[r²SCAN] Y3PdAg2In3 (P-62m): heat of formation = -0.64 eV atom⁻¹